Calculated properties

| Crystal | Space group | System | Functional | Remark | Ionisation energy [eV] |
|---|---|---|---|---|---|
| orthorhombic Cs3H2F | Immm, No. 71 | (001) surface plane, 13.0-Å-thick slab | SCAN+rVV10 | - | 3.16 |
| trigonal LaLuO3 (lanthanum lutetium oxide) | P3m1, No. 156 | (11-20) surface plane, 3.7-Å-thick slab | PBEsol | - | 4.54 |
| monoclinic Ga2Al3N5 | C2/m, No. 12 | (010) surface plane, 8.2-Å-thick slab | HSE06 | - | 5.40 |
| rhombohedral YZnPS | R-3m, No. 166 | isolated sheet, number of layers: 2 | rev-vdW-DF2 | doubtful: the cell isn't fully relaxed | 6.43 |
| orthorhombic MgNb2S4 | Pnnm, No. 58 | (001) surface plane, 5.0-Å-thick slab | r²SCAN+rVV10 | - | 4.61 |
| monoclinic Sn2PtS5Se | Cm, No. 8 | isolated sheet, number of layers: 2 | revTPSS | doubtful | 6.10 |
| Li2PbO3 (lithium metaplumbate) | - | (010)-oriented film, film thickness ~14 Å | HISS+SOC | - | 6.83 |
| rhombohedral In2S3 (indium(III) sulfide) | R-3c, No. 167 | (11-20) surface plane, 9.9-Å-thick slab | PBEsol+D3(BJ) | - | 6.07 |
| monoclinic InGa3AlSb5 | Cm, No. 8 | (010) surface plane, 4.4-Å-thick slab | r2SCAN | - | 5.11 |
| trigonal Pb6STe5 | P-3m1, No. 164 | (10-10) surface plane, 11.7-Å-thick slab | vdW-DF-cx | - | 4.71 |
| monoclinic Hf2SnSe6 | C2/m, No. 12 | isolated sheet, 1-layer | optB88-vdW | - | 6.14 |
| trigonal Fr2ThI6 | P-3m1, No. 164 | (10-10) surface plane, 21.8-Å-thick slab | TASK | - | 5.97 |